{"formula": "tetragonal CoRuSc4", "sg": "P4/mmm", "xc": "PBEsol+DMFT", "maximum long-time d-shell magnetic moment in the paramagnetic phase [μB]": 0.432, "largest equal-time local magnetic moment of any d shell [μB]": 1.452, "mass enhancement m*/m": 1.340}
{"formula": "orthorhombic AlBMn", "sg": "Cmmm", "xc": "PBEsol+DMFT", "maximum long-time d-shell magnetic moment in the paramagnetic phase [μB]": 0.315, "largest equal-time local magnetic moment of any d shell [μB]": 1.841, "mass enhancement m*/m": 1.419}
{"formula": "rhombohedral Al9CoNbRu", "sg": "R3", "xc": "PBEsol+DMFT", "maximum long-time d-shell magnetic moment in the paramagnetic phase [μB]": 0.755, "largest equal-time local magnetic moment of any d shell [μB]": 1.752, "mass enhancement m*/m": 1.798}
{"formula": "monoclinic Cu2Fe2Pt3", "sg": "C2/m", "xc": "PBEsol+DMFT", "maximum long-time d-shell magnetic moment in the paramagnetic phase [μB]": 2.485, "largest equal-time local magnetic moment of any d shell [μB]": 2.741}
{"formula": "tetragonal Co2NiPdPt2", "sg": "P4mm", "case": "+0.75% (001) biaxial strain", "xc": "PBEsol+DMFT", "maximum long-time d-shell magnetic moment in the paramagnetic phase [μB]": 1.610, "largest equal-time local magnetic moment of any d shell [μB]": 1.902, "mass enhancement m*/m": 3.398}
{"formula": "orthorhombic B4NbTa", "sg": "Pmmm", "xc": "PBEsol+DMFT", "maximum long-time d-shell magnetic moment in the paramagnetic phase [μB]": 0.062, "largest equal-time local magnetic moment of any d shell [μB]": 1.678, "mass enhancement m*/m": 1.035}
{"formula": "Tl-2212 (Ba2CaCu2O8Tl2)", "case": "under uniaxial strain of +0.8% in the [100] direction", "xc": "PBEsol+DMFT", "maximum long-time d-shell magnetic moment in the paramagnetic phase [μB]": 0.134, "largest equal-time local magnetic moment of any d shell [μB]": 0.728, "mass enhancement m*/m": 1.445}
{"formula": "rhombohedral NiPt3S8", "sg": "R-3m", "xc": "PBEsol+DMFT", "maximum long-time d-shell magnetic moment in the paramagnetic phase [μB]": 0.000, "largest equal-time local magnetic moment of any d shell [μB]": 1.107}
{"formula": "hexagonal C2Nb4PSi", "sg": "P-6m2", "xc": "PBEsol+DMFT", "maximum long-time d-shell magnetic moment in the paramagnetic phase [μB]": 0.084, "largest equal-time local magnetic moment of any d shell [μB]": 1.688, "mass enhancement m*/m": 1.060}
{"formula": "MgSc2Ru", "sg": "P4/mmm", "xc": "PBEsol+DMFT", "maximum long-time d-shell magnetic moment in the paramagnetic phase [μB]": 0.054, "largest equal-time local magnetic moment of any d shell [μB]": 1.438, "mass enhancement m*/m": 1.025}
{"formula": "CrOBrCl3", "sg": "P1", "case": "on the lattice of MoOBrCl3", "xc": "PBEsol+DMFT", "maximum long-time d-shell magnetic moment in the paramagnetic phase [μB]": 1.007, "largest equal-time local magnetic moment of any d shell [μB]": 1.928, "mass enhancement m*/m": 2.867}
{"formula": "orthorhombic Co6NbTi5", "sg": "Cmmm", "xc": "PBEsol+DMFT", "maximum long-time d-shell magnetic moment in the paramagnetic phase [μB]": 0.581, "largest equal-time local magnetic moment of any d shell [μB]": 1.769, "mass enhancement m*/m": 1.784}
{"formula": "BaScRhO6", "sg": "P-31c", "case": "-3% biaxial strain in the (0001) plane", "xc": "PBEsol+DMFT", "maximum long-time d-shell magnetic moment in the paramagnetic phase [μB]": 0.537, "largest equal-time local magnetic moment of any d shell [μB]": 1.643}
{"formula": "orthorhombic Co7Ni2", "sg": "Immm", "xc": "PBEsol+DMFT", "maximum long-time d-shell magnetic moment in the paramagnetic phase [μB]": 0.853, "largest equal-time local magnetic moment of any d shell [μB]": 1.629, "mass enhancement m*/m": 2.176}
{"formula": "BaNiO3", "sg": "P63mc", "case": "+1.5% biaxial strain in the (0001) plane", "xc": "PBEsol+DMFT", "maximum long-time d-shell magnetic moment in the paramagnetic phase [μB]": 0.028, "largest equal-time local magnetic moment of any d shell [μB]": 1.183}
{"formula": "tetragonal BCFeHf", "sg": "P4/nmm", "xc": "PBEsol+DMFT", "remark": "not the ground state", "maximum long-time d-shell magnetic moment in the paramagnetic phase [μB]": 0.783, "largest equal-time local magnetic moment of any d shell [μB]": 1.869, "mass enhancement m*/m": 2.021}